Computed values

α-Al2O4Sr was studied in HSE06, with r2SCAN's spin-orbit correction, where its calculated energy gap of the photodiode's absorbing layer equals 5.95 eV.
AsMgPSn [#9] was studied in HSE06, with r2SCAN's spin-orbit correction, where its calculated energy gap of the photodiode's absorbing layer equals 1.60 eV.
Within HSE06, with r2SCAN's spin-orbit correction, As3In7Te6 [#22] (wavelength: 850, thickness: 800, diameter: 10, bias: 2.8, gap: HSE06, bands: hse06) is found to have a calculated energy gap of the photodiode's absorbing layer of 0.78 eV.
Al8Ba15Bi8O48Sr [#216] (wavelength: 580, thickness: 500, diameter: 5, bias: 0, gap: HSE06, bands: semilocal, electron mobility: 260) was studied in HSE06, with r2SCAN's spin-orbit correction (remark: with an input set by hand), where its calculated energy gap of the photodiode's absorbing layer equals 1.27 eV.
Ga2O5Sr2 [#46] (wavelength: 248, thickness: 2000, diameter: 80, bias: 5, gap: HSE06, bands: semilocal, shift: 0.57) was studied in HSE06, with r2SCAN's spin-orbit correction and a shift set by hand (remark: with an input set by hand), where its calculated energy gap of the photodiode's absorbing layer equals 4.03 eV.
Within HSE06, with r2SCAN's spin-orbit correction, GeS2Sn [#26] (wavelength: 670, thickness: 2500, diameter: 30, bias: 5, gap: HSE06, bands: semilocal) is found to have a calculated energy gap of the photodiode's absorbing layer of 1.28 eV.
AsIn3P2 [#44] (wavelength: 670, thickness: 2000, diameter: 20, bias: 3, gap: HSE06, bands: semilocal, shift: 0.55) was studied in HSE06, with r2SCAN's spin-orbit correction and a shift set by hand (remark: with an input set by hand), where its calculated energy gap of the photodiode's absorbing layer equals 1.48 eV.
Mg5Sb12Sn6Zn [#1] was studied in HSE06, with r2SCAN's spin-orbit correction, where its calculated energy gap of the photodiode's absorbing layer equals 0.68 eV.
O8SnTh3 [#29] (wavelength: 248, thickness: 2000, diameter: 80, bias: 5, gap: HSE06, bands: semilocal) was studied in HSE06, with r2SCAN's spin-orbit correction, where its calculated energy gap of the photodiode's absorbing layer equals 4.05 eV.
Within HSE06, with r2SCAN's spin-orbit correction, orthorhombic MgN2Sn (wavelength: 470, thickness: 500, diameter: 20, bias: 1.2, gap: HSE06, bands: semilocal) is found to have a calculated energy gap of the photodiode's absorbing layer of 2.32 eV.
Within HSE06, with r2SCAN's spin-orbit correction, O7Sb2Th [#74] (wavelength: 248, thickness: 2000, diameter: 80, bias: 5, gap: HSE06, bands: semilocal) is found to have a calculated energy gap of the photodiode's absorbing layer of 3.57 eV.
As2CsInZn [#12] was studied in HSE06, with r2SCAN's spin-orbit correction, where its calculated energy gap of the photodiode's absorbing layer equals 0.79 eV.
Hg13Cd2As8Cl12 [P21/c] was studied in HSE06, with r2SCAN's spin-orbit correction, where its calculated energy gap of the photodiode's absorbing layer equals 2.51 eV.
Ca3WO6 [P21/c] (wavelength: 193, thickness: 2000, diameter: 50, bias: 3, gap: HSE06, bands: semilocal) was studied in HSE06, with r2SCAN's spin-orbit correction, where its calculated energy gap of the photodiode's absorbing layer equals 4.69 eV.